When YTi3N4 (Pm-3m, cubic) is calculated with r2SCAN+rVV10 (remark: the magnetic order is undecided), the net spin moment is 0.0 μB per atom.
When clinopyroxene ZnSiO3 (C2/c) is calculated with r2SCAN+rVV10, the net spin moment is 0.0 μB per atom.
When MgNi3Rh3P4 (P-6m2, hexagonal) is calculated with GGA-PBEsol, the net spin moment is 0.0 μB per atom.
When AgZnInSe3 (C2221) is calculated with HSE06 hybrid DFT, the net spin moment is 0.0 μB per atom.